DFT results

PBE0@PBE predicts that Pb2STe (R-3m) has a calculated largest Eg near the Fermi energy of 1.628 eV and a calculated E_gap (HOMO-LUMO) of 1.628 eV.